A P-on-O substitution (P(O)) (site 4 of 4) in triclinic W2CuCaO8 [P-1] (1 in every 32 substituted) was studied in PBEsol, where its cell spin magnetic moment equals 3 μB and its largest atomic spin magnetic moment equals 0.514 μB. a (101)-oriented tetragonal CuAg4 surface [I4/m] (film thickness 10.0 Å) was studied in LDA (remark: doubtful: it includes the strain energy of another functional's geometry), where its surface energy γ equals 1.5 J/m². Within LDA, the (110) surface of Cu2HgGeS2Te2 [Fmm2] (8.7 Å film) (remark: doubtful: the cells may differ in a second way, such as a distortion that only some of them made, so their differences needn't come from the stated change) is found to have an electron affinity (EA) of 4.7 eV. monoclinic IrY2Si2 [C2/m] was studied in PET-OMAD-S (machine-learned potential), where its atomic volume equals 19 A^3/atom. Within r²SCAN, a Mo-on-Ga substitution (Mo(Ga)) in SC16 GaAs [Pa-3] (1 in every 16 substituted) is found to have a substitution energy of 2.1 eV. a (001)-oriented monoclinic AlGa2InS6 surface [C2/c] (film thickness 12.4 Å) was studied in SCAN+rVV10 (remark: doubtful: it includes the strain energy of another functional's geometry), where its surface energy γ equals 0.6 J/m². A neutral Br monovacancy (V(Br)) in triclinic PdSe6Br2 [P-1] (supercell size: 27 atoms) was studied in r2SCAN+D3(BJ), where its average displacement of first-nearest-neighbor atoms away from the defect site equals 0.431 Å and its maximum change in position of a host atom equals 0.688 Å. Within N12, a Sb-on-Pb substitution (Sb(Pb)) in pyrite-type PbO2 (1 in every 8 substituted) is found to have a calculated electronic gap between occupied and empty levels of 0.000 eV.